{"formula": "intermediate in the aqueous oxidation of the Si-Si bond of Si(SiH3)2(OH)-SiH3 (a cluster model of silicon) by H2O2 with HCl", "case": "3 further explicit waters, etchant at 1 mol/L, its parts already together, multistep oxidation; at this point: adduct", "xc": "B3LYP-D4/C-PCM", "Si-Si distance (bond to the leaving group) [Å]": 2.422}
{"formula": "Rh–CH2CHCCH2 bond cleavage in adsorbed Rh(CH2CHCCH2), giving Rh* + CH2CHCCH2*, on Rh(211)", "xc": "harmonic transition-state theory on optB88-vdW//rev-vdW-DF2", "remark": "the same calculation in rev-vdW-DF2 missed its lab check on barriers", "log10 of the forward rate constant in s⁻¹ (200 °C)": 8.1, "log10 of the forward rate constant in s⁻¹ (300 °C)": 8.8, "log10 of the forward rate constant in s⁻¹ (400 °C)": 9.4, "log10 of the backward rate constant in s⁻¹ (300 °C, per site at unit coverages)": 11.5}
{"formula": "elementary step CH3CH2CH* + * → CH3CH2C* + H* on Ru(10-15)", "xc": "rev-vdW-DF2", "remark": "this method missed its lab check", "activation barrier from the adsorbed reactant [eV]": 0.11}
{"formula": "OH-covered a-HfO2 with 6.7 OH nm⁻²", "case": "reaction O-H* + HfCl4 → O-HfCl3* + HCl (first ligand exchange), slab model with a 1.19 nm² lateral cell", "xc": "r2SCAN+rVV10", "remark": "one patch of a glass that a learned potential made", "zero-point correction to the activation barrier (from the adsorbed state) [eV]": -0.06, "zero-point correction to the transition-state energy (relative to the separated reactants) [eV]": -0.02, "zero-point correction to the adsorption energy before reaction [eV]": 0.04, "zero-point correction to the reaction energy (from the separated reactants to the separated products) [eV]": -0.09}
{"formula": "adsorbed SiH2I2 on Si-terminated NiSi2(111)", "xc": "RPBE//rev-vdW-DF2", "remark": "the same calculation in rev-vdW-DF2 missed its lab check", "adsorption energy (negative if bound) [eV]": 0.25, "formation energy (against HI(g), SiH4(g) and H2(g)) [eV]": -0.97}
{"formula": "amorphous Si2N2O", "case": "reaction Si-O + HBr → Si-Br + H-O of one molecule with one Si-O bond, at one 1.6 Å bond picked as typical, with the attacked Si bonded to 3 O and 1 N, and the leaving O to 2 Si at an angle of 145° to the bond", "xc": "rev-vdW-DF2 on r2SCAN+rVV10 geometries", "remark": "barely checked against measurements; a learned potential made the glass; other bonds change too; probably about 0.2 eV too low, to judge by coupled cluster on molecules; the attacked bond doesn't fully break", "transition-state energy (relative to the free gas and the empty glass) [eV]": 3.71, "activation barrier (from the molecule's lowest state beside the bond) [eV]": 0.95}
{"formula": "substitutional Cd on the Sn site in freestanding 1T-SnS2 monolayer", "xc": "HSE06 hybrid DFT", "remark": "such sites, shapes and spins missed their lab check", "net spin moment (charge 0) [μB]": 0.0, "distance from the Cd atom to its nearest neighbour, S (charge 0) [Å]": 2.57, "Bader charge of the Cd atom (charge 0) [e]": 0.95, "net spin moment (charge -1) [μB]": 1, "distance from the Cd atom to its nearest neighbour, S (charge -1) [Å]": 2.61, "Bader charge of the Cd atom (charge -1) [e]": 0.97}
{"formula": "NH on clean α-Al2O3(0001)", "case": "associative (non-dissociative) adsorption at 0.73 nm⁻²", "xc": "r2SCAN+rVV10", "shortest bond from adsorbate N to surface Al [Å]": 1.86, "shortest bond from adsorbate N to surface O [Å]": 1.57, "shortest hydrogen bond (N-H···O, from the adsorbate's H to the acceptor) [Å]": 2.29, "largest change in N-H bond length on adsorption [Å]": -0.017}
{"formula": "amorphous SiO2 surface model (OH coverage = 4.1 nm⁻²)", "case": "band of the Si-O stretch of OH bonded to Si (mixed with the motion of the slab's own bonds; one mode per cell) at the reacting site after the step O-H* + SiMe3Cl → O-SiMe2Cl* + CH4, computational cell 1.5 nm² in area", "xc": "rev-vdW-DF2", "remark": "one small patch, and a learned potential made the glass; the product may have lower forms", "mean length of the stretching bonds [Å]": 1.644}
{"formula": "initially clean Mo(110) after adsorption of 10.7 F atoms per nm²", "case": "periodic surface cell, 0.84 nm² in area", "xc": "r2SCAN+rVV10", "number of broken back bonds in the cell": 0.0}
{"formula": "In2O3 in the amorphous phase", "case": "O atom (bonded to 4 In at 2.14 to 2.51 Å), pristine, quenched model 2", "xc": "LAK on r2SCAN geometries", "remark": "such values missed their lab check; a learned potential made the glass", "quadrupole coupling C_Q of ¹⁷O [MHz]": 2.98}
{"formula": "wurtzite GaN", "sg": "P63mc", "case": "Na on Ga's site, charge 0, spin 1, about Cs symmetry, nucleus: Na with 4 N at 2.18 to 2.25 Å, part of the defect, 2.25 Å from the atom with the most spin", "xc": "r2SCAN on HSE06 geometries", "quadrupole coupling eQVzz/h of ²³Na [MHz]": -4.76, "net spin on the atom (in its Voronoi cell) [electrons]": 0.043}
{"formula": "AsGa", "sg": "F-43m", "case": "under (111)[11-2] shear, all other stress components relaxed", "xc": "r2SCAN meta-GGA", "distance between the Ga-As neighbours that the load stretches most (at 17.5% shear strain) [Å]": 2.482, "distance between the Ga-As neighbours that the load stretches most (at 21% shear strain) [Å]": 2.492, "distance between the Ga-As neighbours that the load stretches most (at 24.5% shear strain) [Å]": 2.504, "distance between the Ga-As neighbours that the load stretches most (at 28% shear strain) [Å]": 2.515, "distance between the Ga-As neighbours that the load stretches most (at 31.5% shear strain) [Å]": 2.525, "distance between the Ga-As neighbours that the load stretches most (at 35% shear strain) [Å]": 2.536}
{"formula": "Ga2O3 in the amorphous phase", "case": "Ga atom (bonded to 5 O; to 6 O without the defect; 2.23 Å from the defect) at an O vacancy holding two H (charge +2; as one H on metal and a hydroxyl; the missing O was bonded to 4 Ga; nearest metals Ga at 1.8 Å, Ga at 2.1 Å, Ga at 2.2 Å, Ga at 2.4 Å and Ga at 3.3 Å)", "xc": "r2SCAN meta-GGA", "remark": "such values missed their lab check; a learned potential made the glass", "quadrupole coupling C_Q of ⁷¹Ga [MHz]": -12.1, "field-gradient asymmetry η": 0.45}
{"formula": "bare C54 TiSi2(001) surface", "case": "reaction [C4H10O3P]* + Ru(tmm)(CO)3 → [C4H10O3P]Ru(tmm)(CO)2* + CO (Ru(tmm)(CO)3 = tricarbonyl(trimethylenemethane)ruthenium) at a full inhibitor layer of butylphosphonic acid (bound by BuPO3H2 → PC4H10O3* + H*; 3.8 per nm²), less one molecule per cell,, 1.57 nm² of surface per supercell", "xc": "optB88-vdW//r2SCAN+rVV10", "remark": "not checked against measurements; an unconfirmed saddle; the slab has a lower form", "transition-state energy (relative to the separated reactants) [eV]": 0.75, "activation barrier (from the adsorbed state) [eV]": 1.76}
{"formula": "a 3-atom W cluster on TiN(111), with a full layer of O in the places of the next N", "case": "lowest flat-lying form", "xc": "r2SCAN+rVV10", "remark": "an idealized termination", "shortest W-W distance within the cluster [Å]": 2.31, "shortest distance to a surface O atom [Å]": 2.01, "net Bader charge on the cluster [e]": 1.76, "net Hirshfeld spin moment on the cluster [μB]": 0.0, "adhesion energy against the free cluster frozen in this shape (positive if bound) [eV]": 5.48}
{"formula": "H3O⁺-assisted hydrolysis of the Zr–N bond of Zr(OH)3-NHZr(OH)3 (a model cluster for the oxidized zirconium nitride surface) in water", "case": "with 3 extra water molecules treated explicitly, 1 mol L⁻¹ etchant, via hydrolysis", "xc": "r2SCAN-D4/SMD//B3LYP-D4", "remark": "this method missed its lab check; rough, as its top isn't a saddle; the metal has fewer neighbors than in many solids, so may react far more easily than its film; the metal may hold too few waters; ωB97M-V's barriers on metals are below measured ones; forms with a further bridge, which can be much lower, were left out", "Gibbs energy barrier at 25 °C (largest rise from the reactants or any minimum reached first) [kJ/mol]": 48.3, "log10 of the Eyring rate per bond in s⁻¹ (25 °C, 1 mol/L of etchant)": 4.3}
{"formula": "bare Co(0001)", "case": "F atom (bonded to 3 Co of the surface) of the adsorbed product of the step MoF6 → MoF5* + F*, coverage 1.19 per nm²", "xc": "RPBE ΔSCF on r2SCAN+rVV10 geometries", "remark": "its lab check passed, but had no case like this; the product may have lower forms", "core-level F 1s binding energy (from the Fermi level, calibrated to one measured line) [eV]": 683.69}
{"formula": "polar orthorhombic (Pca21) ZrO2 with Ce on 12.5% of the cation sites", "case": "ε_biax = -2%, (001) film, one Zr28Ce4O64 SQS, monodomain, axes: 1 long, 3 along P (P = 0 in fluorite)", "xc": "DFT (PBEsol)", "remark": "not checked against measurements", "piezoelectric constant d33,f of a clamped film (along its normal) [pm/V]": -2.33}
{"formula": "tungsten interstitial in amorphous WSi2", "case": "atom relaxed after insertion at the largest voids, unweighted mean over sites", "xc": "RPBE on r2SCAN geometries", "remark": "not checked against measurements; a learned potential made the glass; the glass settled further at some sites", "solution energy (against bulk W) [eV]": 0.16}
{"formula": "c-Si", "case": "C–C defect pair (C_Si–C_i), charge -1, spin 1/2, about C2v symmetry, nucleus: Si with 4 Si at 2.34 to 2.35 Å, 4.43 Å from the atom with the most spin, mean of 4 alike", "xc": "PBEsol on HSE06 geometries", "net spin on the atom (in its Voronoi cell) [electrons]": 0.015}
{"formula": "the gas-phase dissociative ionization e⁻ + Sr(C5Me5) → Sr⁺ + C5Me5 + 2 e⁻", "xc": "B2GP-PLYP-D3(BJ)//ωB97X-D3(BJ)", "remark": "not checked against measurements", "thermochemical threshold energy at 0 K [eV]": 8.36}
{"formula": "splitting of chemisorbed Al(C2H5)3Br into adsorbed Al(C2H5)3 and a bromine adatom on Al-terminated Al3Ta(110)", "xc": "optB88-vdW//rev-vdW-DF2", "remark": "this method puts whole depositions too far uphill", "reaction energy (each species adsorbed separately) [eV]": -0.21}
{"formula": "gaseous SiF2(CH3)2", "case": "10 Pa in N2 diluent (100 Pa)", "xc": "unimolecular rate theory on r2SCAN-D4//PBE0-D3(BJ)", "remark": "the same calculation in ωB97M-V missed its lab check on main-group rates; faster routes may be missing", "log10 of an upper bound on the total one-step unimolecular decomposition rate in s⁻¹ (100 °C)": -34.4, "log10 of an upper bound on the total one-step unimolecular decomposition rate in s⁻¹ (200 °C)": -23.2, "log10 of an upper bound on the total one-step unimolecular decomposition rate in s⁻¹ (300 °C)": -15.8, "log10 of an upper bound on the total one-step unimolecular decomposition rate in s⁻¹ (400 °C)": -10.7, "temperature at which an upper bound on the total one-step unimolecular decomposition rate reaches 0.01 s⁻¹ [°C]": 690}
{"formula": "aqueous-phase deprotonation [ScCl(H2O)7]²⁺ → [ScCl(OH)(H2O)4]⁺ + H⁺ + 2 H2O", "xc": "PBE0-D3(BJ)/SMD//B3LYP-D4 with 12 explicit outer waters", "remark": "the same calculation in ωB97M-V/SMD missed its lab check; the method's mean absolute error on like measurements is 2.2 log units", "pKa at 25 °C": -4.3}
{"formula": "amorphous InGaZnO4", "case": "In atom (with a share of the trapped electrons; neighbours O at 2.14, 2.19, 2.25, 2.32 and 2.40 Å; nearest metal Zn at 2.73 Å; 2.82 Å from the defect) at interstitial H (charge -1; as a hydroxyl; nearest metals Zn at 2.4 Å, Zn at 2.6 Å, In at 2.8 Å, In at 2.8 Å and In at 2.9 Å)", "xc": "r2SCAN meta-GGA", "remark": "a learned potential made the glass; it may ionize in a larger cell; metals trap two of the electrons, and in HSE06 such forms are almost never as stable as charge +1", "gain of s electrons in the atom's sphere (relative to the same atom without the defect)": 0.10}
{"formula": "gaseous MoCp2(OMe)", "case": "name: bis(cyclopentadienyl)(methoxo)molybdenum", "xc": "ωB97M-V//ωB97X-D3(BJ)", "remark": "not checked against measurements", "vertical ionization energy [eV]": 6.14, "adiabatic ionization energy [eV]": 5.51, "vertical electron affinity [eV]": 0.42, "adiabatic electron affinity [eV]": 0.78, "anion vertical detachment energy [eV]": 1.03}
{"formula": "amorphous In-Zn oxide (In:Zn = 5:1)", "case": "O atom (bonded to 3 In; 2.01 Å from the defect) at interstitial H (charge +1; as a hydroxyl; nearest metals In at 2.4 Å, In at 2.5 Å, In at 2.6 Å, In at 2.8 Å and In at 3.3 Å)", "xc": "r2SCAN meta-GGA", "remark": "such values missed their lab check; a learned potential made the glass", "quadrupole coupling C_Q of ¹⁷O [MHz]": -2.11, "field-gradient asymmetry η": 0.69}
{"formula": "amorphous indium gallium zinc oxide with an atomic ratio of In:Ga:Zn = 1:3:2", "case": "O atom (bonded to 3 Ga; 2.56 Å from the defect) at interstitial H (charge -1; as H on metal; nearest metals Ga at 1.5 Å, Zn at 2.6 Å, Ga at 3.0 Å, Ga at 3.0 Å and Ga at 3.1 Å)", "xc": "r2SCAN meta-GGA", "remark": "such values missed their lab check; a learned potential made the glass; usually not the lowest form at this charge", "quadrupole coupling C_Q of ¹⁷O [MHz]": 4.96, "field-gradient asymmetry η": 0.60}
{"formula": "4H-SiC(0001) surface with each topmost Si atom terminated by one H atom", "case": "etch step (*C)3SiH + OH(g) → (*C)3Si• + H2O(g) (OH• taking H), simulation box with 0.98 nm² in-plane area", "xc": "rev-vdW-DF2//r2SCAN+rVV10", "remark": "not checked against measurements; on the hexagonally stacked one of this polytype's two terraces", "reaction energy (from the separated reactants to the separated products) [eV]": -1.49, "reaction energy (from the separated reactants to the adsorbed products, before desorption) [eV]": -1.64, "desorption energy of the gaseous product [eV]": 0.16}
{"formula": "Si3W5", "sg": "I4/mcm", "xc": "r2SCAN with spin–orbit coupling", "remark": "not checked against measurements", "product ρλ of resistivity and mean free path (constant mean free path, along a) [×10⁻¹⁶ Ω m²]": 15.9, "product ρλ of resistivity and mean free path (constant mean free path, along c) [×10⁻¹⁶ Ω m²]": 19.3, "product ρλ of resistivity and mean free path (constant mean free path, averaged over directions) [×10⁻¹⁶ Ω m²]": 16.9}
{"formula": "BRe3", "sg": "Cmcm", "case": "DFT-r2SCAN optimised structure, a_0 < c_0 < b_0", "xc": "LAK + Boltzmann transport with a constant mean free path", "remark": "the same calculation in r2SCAN missed its lab check; so anisotropic that a polycrystal's value can lie far from the mean", "apparent carrier density from the size of the mean Hall coefficient at 295 K [×10²² cm⁻³]": 5.08, "Hall mobility at 295 K per nm of mean free path [cm²/(V s)]": 1.31}